Simulation summary

bare Pd(111), surface Pd atom (bonded to H and 9 Pd, and to Si of the adsorbate; 0.1 Å above the adsorbate-free surface's top heavy atom; one of 2 alike) beside the adsorbed product of the step SiH4 → SiH3* + H*, coverage 0.95 per nm² | PBEsol ΔSCF on r2SCAN+rVV10 geometries (remark: its lab check passed, but had no case like this; the product may have lower forms) | core-level Pd 3d5/2 binding energy (from the Fermi level, calibrated to one measured line) 335.93 eV | core-level Pd 3d5/2 binding-energy shift (relative to the substrate's own line) 0.84 eV